{"compound": "B20 CoSi", "space_group": "P213, cubic", "method": "DFT (PBEsol)", "volume [Å^3/atom]": 10.5}